Formula & Space group & Case & Functional & Remark & Result \\
\hline
gaseous GeF(NH2)3 & - & name: triaminofluorogermane & binary-encounter-Bethe (BEB) theory on G0W0 levels//ωB97X-D3(BJ) & not checked against measurements & total electron impact ionisation cross-section at 100 eV 12.1 Å²; total electron impact ionisation cross-section at 200 eV 9.99 Å²; total electron impact ionisation cross-section at 500 eV 6.04 Å²; total electron impact ionisation cross-section at 1000 eV 3.71 Å² \\
alpha-quartz GeO2 & P3121 & Al on Ge's site next to Si on Ge's site, charge 0, spin 1/2, about C1 symmetry, nucleus: Al with 4 O at 1.70 to 1.87 Å, part of the defect, 1.87 Å from the atom with the most spin & r²SCAN on HSE06 geometries & HSE06, which gave the structure, may spread the hole too far & ²⁷Al quadrupolar coupling constant 14.2 MHz; atomic spin population (Voronoi partitioning) -0.013 electrons \\
amorphous ternary oxide containing indium and zinc in a mole ratio of 1 to 2 & - & O atom (bonded to 4 Zn; 3.35 Å from the defect) at an O vacancy holding two H (charge 0; as two H on metals; the missing O was bonded to 1 In and 3 Zn; nearest metals Zn at 1.8 Å, In at 1.8 Å, Zn at 2.2 Å, Zn at 2.7 Å and In at 3.2 Å) & r2SCAN & such values missed their lab check; a learned potential made the glass & ¹⁷O C_Q 1.61 MHz; asymmetry parameter η of the electric field gradient tensor 0.40 \\
a-SiO2 terminated by OSi(CH3)3 (2.1 nm⁻²) and OH (2.1 nm⁻²) & - & C atom (in C3H6O2; bonded to 3 H and C) of reacted EtCOOH (turned into C4H9O2 (with CH3 from the slab, on Si)), coverage 0.69 per nm² & r²SCAN+rVV10 & one small patch, and a learned potential made the glass; the surface is metastable, as it has a lower form; other products may be lower & internuclear distance of the carbon-hydrogen bond 1.09 angstrom; bonded C–C distance 1.52 angstrom; height h above the top non-H atom of the adsorbate-free slab 1.4 angstrom \\
Hf(NH2)(HF)F3 on the mixed hafnium/nitrogen-terminated HfN (100) surface & - & - & rev-vdW-DF2 & this method missed its lab check; some starts fell apart, so it may be short-lived & formation energy (reference phases: Hf(s), HF(g), NH3(g), H2(g)) -9.48 eV \\
periclase (MgO) & - & Li_Mg, charge +1, spin 1, about Cs symmetry, nucleus: O with 6 Mg at 2.08 to 2.14 Å, 2.95 Å from the atom with the most spin, mean of 2 alike & HSE06 & HSE06, which gave the structure, may spread the hole too far & ¹⁷O A-tensor eigenvalue of smallest magnitude 2.27 MHz; ¹⁷O A-tensor eigenvalue of intermediate magnitude 2.40 MHz; ¹⁷O HFC principal value Aii (greatest in magnitude) -8.56 MHz; core spin-polarisation contribution to A_iso(¹⁷O) 3.03 MHz \\
Ru(0001) covered by a quarter monolayer of hcp-hollow O in a (2×2) structure & - & band of the antisymmetric C-H stretch of CH3 bonded to N (the higher in wavenumber of 2 such; 9 modes per cell) at the reacting site after the step Ti(NMe2)4 → Ti(NMe2)3* + NMe2*, 1.0 nm² cell & rev-vdW-DF2 & the product may have lower forms & d_avg of the bonds involved in the stretching mode 1.104 angstrom \\
amorphous ternary oxide containing gallium and zinc in a mole ratio of 2 to 1 & - & O atom (of a hydroxyl; neighbours Ga at 1.84 Å (which has 4 O), Ga at 1.93 Å (5 O); H at 1.008 Å; 1.01 Å from the defect) at interstitial H (charge +1; as a hydroxyl; nearest metals Ga at 2.3 Å, Ga at 2.5 Å, Ga at 2.5 Å, Ga at 2.7 Å and Zn at 2.8 Å) & HSE06 on r²SCAN geometries & such values missed their lab check; a learned potential made the glass; includes a lasting rearrangement of the glass & ¹⁷O C_Q 6.57 MHz; asymmetry parameter η of the electric field gradient tensor 0.36 \\
Al4Sb3As & P-43m & Bi on Al's site, an ordered alloy & DD-RSH-CAM & spin-orbit coupling matters here, and is left out; a charge may not be stable & (2+/+) level relative to the valence band maximum 0.20 eV; (2+/+) level's depth below the conduction band minimum 1.27 eV \\
ligand exchange reaction [VO(H2O)5]²⁺ + NH2OH → [VO(NH2OH)(H2O)4]²⁺ + H2O in water & - & ligand, in any protonation state: hydroxylamine & ωB97M-V/SMD//B3LYP-D4 with 12 explicit outer waters & this method missed its lab check; the method's mean absolute error on like measurements is 2.5 log units; a structure keeps a stray imaginary mode & log10 of the complex formation constant at 25 °C 3.4; standard free energy of reaction (ΔG°_r, 25 °C) -19.3 kJ mol⁻¹ \\
hydroxylated monoclinic HfO2(-111) surface (2.3 terminal OH/nm², 2.3 bridging OH/nm²) & - & N atom (in C4H12N2Sn; bonded to 2 C and Sn) of the adsorbed product of the step O-H* + O-Sn(NMe2)3* → (O)2Sn(NMe2)2* + HNMe2 (earlier: Sn(NMe2)4 binds at O-H and loses NMe2 as HNMe2), coverage 0.76 per nm² & PBEsol ΔSCF on r²SCAN+rVV10 geometries & not checked against measurements; the product may have lower forms & XPS chemical shift of N 1s relative to nitrogen bonded to 2 C and Sn in gaseous tetrakis(dimethylamino)tin 0.12 eV \\
reaction of H3PO4 with TaO(OH)2–OTaO(OH)2 (model compound for Ta2O5) that cleaves the Ta–O linkage in aqueous solution & - & 2 further explicit waters, etchant at 1 mol/L, a path on which the metal first binds the new group & r²SCAN-D4/SMD//B3LYP-D4 & this method missed its lab check; includes the metal's uptake of water; the metal may hold too few waters; forms with a further bridge, which can be much lower, were left out & product-complex free energy at 25 °C, referenced to the free reactants -65.8 kJ mol⁻¹ \\